Simulation summary

With r2SCAN, we obtain for LaPtGa3 [I-4m2] a plasma frequency of 4.93 eV, an RMS Fermi velocity of 6.78 ×10⁵ m/s, an interconnect figure of merit ρλ of 14.4 ×10⁻¹⁶ Ω m², an ω_p,min of 4.87 eV, a maximum plasma energy ħω_p of 5.04 eV and a ρ_0λ along the best axis of 13.2 ×10⁻¹⁶ Ω m².